Simulation summary

We ran B2GP-PLYP-D3(BJ)//ωB97X-D3(BJ) on gaseous GaCl(NH3) (name: amminechlorogallium) (remark: not checked against measurements; the ion is at best metastable; a dipole-bound anion wouldn't show in this basis) and found that its AEA (anion consists of loosely bound fragments) is -0.03 eV.